DFT results

According to HSE06 (partly with r²SCAN force constants) + T-matrix and Boltzmann transport, $\mathrm{Te_{C}}$ in carbon (C) in Fd$\bar{3}$m (charge +1, 1 unpaired electron, no free-carrier scattering, 1e20 defects/cm³) (remark: the same calculation in r2SCAN missed its lab check on dopants that give free carriers; leaves out scattering by the defect's spin or reorientation; from a small supercell, whose images affect the defect strongly) has a mean phonon scattering rate at 4 THz due solely to defect-induced IFC changes of 8.9 ns⁻¹, a mean phonon scattering rate at 6 THz due solely to defect-induced IFC changes of 290 ns⁻¹, a mean phonon scattering rate at 8 THz due solely to defect-induced IFC changes of 190 ns⁻¹, a mean phonon scattering rate at 12 THz due solely to defect-induced IFC changes of 160 ns⁻¹, a mean phonon scattering rate at 16 THz due solely to defect-induced IFC changes of 140 ns⁻¹ and a mean phonon scattering rate at 24 THz due solely to defect-induced IFC changes of 120 ns⁻¹.
At the HSE06 (partly with r²SCAN force constants) + T-matrix and Boltzmann transport level, interstitial Al in β-Ga2O3 in C2/m (charge +3, no free-carrier scattering, 1e20 defects/cm³) (remark: the same calculation in r2SCAN missed its lab check on dopants that give free carriers; the defect's scattering is probably a little low) shows a mean phonon scattering rate at 1.5 THz due solely to defect-induced IFC changes of 25 ns⁻¹, a mean phonon scattering rate at 2 THz due solely to defect-induced IFC changes of 110 ns⁻¹, a mean phonon scattering rate at 3 THz due solely to defect-induced IFC changes of 240 ns⁻¹, a mean phonon scattering rate at 4 THz due solely to defect-induced IFC changes of 180 ns⁻¹ and a mean phonon scattering rate at 6 THz due solely to defect-induced IFC changes of 180 ns⁻¹.
At the PBEsol (partly with r²SCAN force constants) + T-matrix and Boltzmann transport level, $\mathrm{Mn_{i}}$ in 3C-silicon carbide in F$\bar{4}$3m (charge +2, 5 unpaired electrons, no free-carrier scattering, 1e20 defects/cm³) (remark: the same calculation in r2SCAN missed its lab check on dopants that give free carriers; the defect's scattering is probably a little low; leaves out scattering by the defect's spin or reorientation) shows a mean phonon scattering rate at 2 THz due solely to defect-induced IFC changes of 0.079 ns⁻¹, a mean phonon scattering rate at 3 THz due solely to defect-induced IFC changes of 0.47 ns⁻¹, a mean phonon scattering rate at 4 THz due solely to defect-induced IFC changes of 1.7 ns⁻¹, a mean phonon scattering rate at 6 THz due solely to defect-induced IFC changes of 11 ns⁻¹, a mean phonon scattering rate at 8 THz due solely to defect-induced IFC changes of 73 ns⁻¹ and a mean phonon scattering rate at 12 THz due solely to defect-induced IFC changes of 160 ns⁻¹.
According to r²SCAN + T-matrix and Boltzmann transport, $\mathrm{Ni_{i}}$ in c-indium oxide (charge +2, 2 unpaired electrons, no free-carrier scattering, 1e20 defects/cm³) (remark: this method missed its lab check on dopants that give free carriers; the defect's scattering is probably a little low; leaves out scattering by the defect's spin or reorientation) has a mean phonon scattering rate at 0.5 THz due solely to defect-induced IFC changes of 0.028 ns⁻¹, a mean phonon scattering rate at 1 THz due solely to defect-induced IFC changes of 0.52 ns⁻¹, a mean phonon scattering rate at 1.5 THz due solely to defect-induced IFC changes of 3.3 ns⁻¹, a mean phonon scattering rate at 2 THz due solely to defect-induced IFC changes of 14 ns⁻¹, a mean phonon scattering rate at 3 THz due solely to defect-induced IFC changes of 71 ns⁻¹ and a mean phonon scattering rate at 4 THz due solely to defect-induced IFC changes of 96 ns⁻¹.
According to r²SCAN + T-matrix and Boltzmann transport, P on Ga's site in ZnInGaO4 in R3m (ordered model, charge +2, no free-carrier scattering, 1e20 defects/cm³) (remark: this method missed its lab check on dopants that give free carriers; the defect's scattering is probably a little low; the real, disordered material conducts heat much less well) has a mean phonon scattering rate at 0.5 THz due solely to defect-induced IFC changes of 0.014 ns⁻¹.
According to PBEsol (partly with r²SCAN force constants) + T-matrix and Boltzmann transport, interstitial C in zinc-blende GaAs in F-43m (neutral, 2 unpaired electrons, 1e20 defects/cm³) (remark: the same calculation in r2SCAN missed its lab check; leaves out scattering by the defect's spin or reorientation; from a small supercell, whose images affect the defect strongly) has a mean phonon scattering rate at 0.5 THz due solely to defect-induced IFC changes of 0.070 ns⁻¹, a mean phonon scattering rate at 1 THz due solely to defect-induced IFC changes of 1.9 ns⁻¹, a mean phonon scattering rate at 1.5 THz due solely to defect-induced IFC changes of 68 ns⁻¹, a mean phonon scattering rate at 2 THz due solely to defect-induced IFC changes of 52 ns⁻¹, a mean phonon scattering rate at 3 THz due solely to defect-induced IFC changes of 53 ns⁻¹ and a mean phonon scattering rate at 4 THz due solely to defect-induced IFC changes of 6.9 ns⁻¹.
According to HSE06 (partly with r²SCAN force constants) + T-matrix and Boltzmann transport, $\mathrm{Zr_{Mg}}$ in magnesium oxide (MgO) in Fm$\bar{3}$m (charge +1, 1 unpaired electron, no free-carrier scattering, 1e20 defects/cm³) (remark: the same calculation in r2SCAN missed its lab check on dopants that give free carriers; the defect's scattering is probably a little low; leaves out scattering by the defect's spin or reorientation) has a mean phonon scattering rate at 2 THz due solely to defect-induced IFC changes of 0.32 ns⁻¹, a mean phonon scattering rate at 3 THz due solely to defect-induced IFC changes of 1.7 ns⁻¹, a mean phonon scattering rate at 4 THz due solely to defect-induced IFC changes of 5.3 ns⁻¹, a mean phonon scattering rate at 6 THz due solely to defect-induced IFC changes of 20 ns⁻¹, a mean phonon scattering rate at 8 THz due solely to defect-induced IFC changes of 66 ns⁻¹ and a mean phonon scattering rate at 12 THz due solely to defect-induced IFC changes of 170 ns⁻¹.
According to HSE06 (partly with r²SCAN force constants) + T-matrix and Boltzmann transport, $\mathrm{Pt_{Ga}}$ in wurtzite gallium nitride in P6$_{3}$mc (charge -1, 2 unpaired electrons, no free-carrier scattering, 1e20 defects/cm³) (remark: the same calculation in r2SCAN missed its lab check on dopants that give free carriers; the defect's scattering is probably a little low; leaves out scattering by the defect's spin or reorientation) has a mean phonon scattering rate at 1 THz due solely to defect-induced IFC changes of 4.2 ns⁻¹, a mean phonon scattering rate at 1.5 THz due solely to defect-induced IFC changes of 74 ns⁻¹, a mean phonon scattering rate at 2 THz due solely to defect-induced IFC changes of 380 ns⁻¹, a mean phonon scattering rate at 3 THz due solely to defect-induced IFC changes of 64 ns⁻¹, a mean phonon scattering rate at 4 THz due solely to defect-induced IFC changes of 76 ns⁻¹ and a mean phonon scattering rate at 6 THz due solely to defect-induced IFC changes of 64 ns⁻¹.
At the HSE06 (partly with r²SCAN force constants) + T-matrix and Boltzmann transport level, $\mathrm{Cr_{Zn}}$ in wurtzite zinc oxide (charge +2, 2 unpaired electrons, no free-carrier scattering, 1e20 defects/cm³) (remark: the same calculation in r2SCAN missed its lab check on dopants that give free carriers; the defect's scattering is probably a little low; leaves out scattering by the defect's spin or reorientation) shows a mean phonon scattering rate at 1.5 THz due solely to defect-induced IFC changes of 1.2 ns⁻¹, a mean phonon scattering rate at 2 THz due solely to defect-induced IFC changes of 4.1 ns⁻¹, a mean phonon scattering rate at 3 THz due solely to defect-induced IFC changes of 50 ns⁻¹ and a mean phonon scattering rate at 4 THz due solely to defect-induced IFC changes of 65 ns⁻¹.
According to r²SCAN + T-matrix and Boltzmann transport, Mg on Hf's site in monoclinic HfO2 in P21/c (charge +1, 1 unpaired electron, no free-carrier scattering, 1e20 defects/cm³) (remark: this method missed its lab check on dopants that give free carriers; the defect's scattering is probably a little low; leaves out scattering by the defect's spin or reorientation; the host's anharmonic force constants fit less well than usual; rough, as a distortion around the defect is nearly unstable) has a mean phonon scattering rate at 1.5 THz due solely to defect-induced IFC changes of 61 ns⁻¹, a mean phonon scattering rate at 2 THz due solely to defect-induced IFC changes of 160 ns⁻¹, a mean phonon scattering rate at 3 THz due solely to defect-induced IFC changes of 96 ns⁻¹, a mean phonon scattering rate at 4 THz due solely to defect-induced IFC changes of 100 ns⁻¹, a mean phonon scattering rate at 6 THz due solely to defect-induced IFC changes of 130 ns⁻¹ and a mean phonon scattering rate at 8 THz due solely to defect-induced IFC changes of 140 ns⁻¹.
According to r²SCAN + T-matrix and Boltzmann transport, $\mathrm{S_{O}}$ in alpha-alumina (charge +4, S relaxed off the site, like an interstitial beside a vacancy, no free-carrier scattering, 1e20 defects/cm³) (remark: this method missed its lab check on dopants that give free carriers; the defect's scattering is probably a little low) has a mean phonon scattering rate at 2 THz due solely to defect-induced IFC changes of 4.1 ns⁻¹, a mean phonon scattering rate at 3 THz due solely to defect-induced IFC changes of 24 ns⁻¹, a mean phonon scattering rate at 4 THz due solely to defect-induced IFC changes of 160 ns⁻¹, a mean phonon scattering rate at 6 THz due solely to defect-induced IFC changes of 310 ns⁻¹, a mean phonon scattering rate at 8 THz due solely to defect-induced IFC changes of 310 ns⁻¹ and a mean phonon scattering rate at 12 THz due solely to defect-induced IFC changes of 290 ns⁻¹.
According to PBEsol (partly with r²SCAN force constants) + T-matrix and Boltzmann transport, $\mathrm{Cr_{i}}$ in diamond-cubic germanium (charge +1, 5 unpaired electrons, no free-carrier scattering, 1e20 defects/cm³) (remark: the same calculation in r2SCAN missed its lab check on dopants that give free carriers; leaves out scattering by the defect's spin or reorientation; the host's gap nearly or wholly closes in this functional; rough, as an atom is too loosely held to be harmonic; sensitive to a small gap between the defect's levels) has a mean phonon scattering rate at 0.5 THz due solely to defect-induced IFC changes of 0.11 ns⁻¹, a mean phonon scattering rate at 1 THz due solely to defect-induced IFC changes of 3.3 ns⁻¹, a mean phonon scattering rate at 1.5 THz due solely to defect-induced IFC changes of 150 ns⁻¹, a mean phonon scattering rate at 2 THz due solely to defect-induced IFC changes of 74 ns⁻¹, a mean phonon scattering rate at 3 THz due solely to defect-induced IFC changes of 43 ns⁻¹ and a mean phonon scattering rate at 4 THz due solely to defect-induced IFC changes of 35 ns⁻¹.
At the HSE06 (partly with r²SCAN force constants) + T-matrix and Boltzmann transport level, $\mathrm{Mo_{In}}$ in hexagonal indium nitride (charge +3, no free-carrier scattering, 1e20 defects/cm³) (remark: the same calculation in r2SCAN missed its lab check on dopants that give free carriers; the defect's scattering is probably a little low; the change in the bonds probably reaches beyond the atoms calculated; from a small supercell, whose images affect the defect strongly) shows a mean phonon scattering rate at 0.5 THz due solely to defect-induced IFC changes of 0.021 ns⁻¹, a mean phonon scattering rate at 1 THz due solely to defect-induced IFC changes of 0.37 ns⁻¹, a mean phonon scattering rate at 1.5 THz due solely to defect-induced IFC changes of 2.3 ns⁻¹, a mean phonon scattering rate at 2 THz due solely to defect-induced IFC changes of 9.0 ns⁻¹, a mean phonon scattering rate at 3 THz due solely to defect-induced IFC changes of 73 ns⁻¹ and a mean phonon scattering rate at 4 THz due solely to defect-induced IFC changes of 91 ns⁻¹.